compound & space group & system & theory & remark & result \\
\hline
CaLa$_2$Ag$_6$ & P6/mmm & neutral silver interstitial (Ag$_{i}$), calculated in a cell of 27 atoms & HISS & - & density of electronic states g(E) within roughly 0.4 eV on either side of the Fermi level 0.528 states/eV per atom \\
Zr$_5$Ru & C2/m & (100)-oriented surface, 20.5 Å slab & r²SCAN+SOC & - & work function 3.41 eV \\
Nb$_2$GaC MAX phase & P6$_3$/mmc & substitutional germanium on the carbon site (Ge$_{C}$), 1 of 8 replaced & DFT (PBEsol) & - & density of electronic states g(E) within roughly 0.4 eV on either side of the Fermi level 0.446 states/eV per atom \\
YGe$_2$TaO$_8$ & I$\bar{4}$ & neutral germanium vacancy (V$_{Ge}$) (site 2 of 2), 24-atom cell, chemical potentials of the pure elements & vdW-DF-cx & doubtful: it includes the strain energy of another functional's geometry & defect formation energy 10.27 eV \\